Simulation summary

Calculations on Nb solute at the fcc Rh Σ5 (001) twist grain boundary (one impurity atom per 0.72 nm²) with r2SCAN meta-GGA (remark: this method missed its lab check) yield an E_seg at the most favorable segregation site, relative to a substitutional site in bulk Rh (negative if bound) of -0.19 eV.
Calculations on Zr at the metal/ceramic-type coincidence boundary joining Rh(111) to the Si-terminated (111) face of 3C-SiC (solute at the most open of the Rh sites, 0.75 nm² of interface per solute, matching 4:3 surface unit cells, rotated 30°, SiC at 0.7% and 0.7% strain) with r2SCAN meta-GGA (remark: not checked against measurements; an idealized interface, with no sites tried inside the SiC) yield a ΔE_seg (bulk Rh substitutional reference, negative = exothermic segregation) of 1.03 eV.
Calculations on Pd at the coincidence interface of Rh(111) with Al-terminated α-Al2O3(0001) (substituting on the most open Rh site, one solute atom per 0.75 nm², matched at 3:1 surface cells, rotated by 30°, Al2O3 strained by -2.2% and -2.2%) with r2SCAN meta-GGA (remark: not checked against measurements; an idealized interface, with no sites tried inside the Al2O3; the cell's two interfaces act on each other across the thin layer; the host has moments that may be an artifact) yield a ΔE_seg (bulk Rh substitutional reference, negative = exothermic segregation) of 0.03 eV.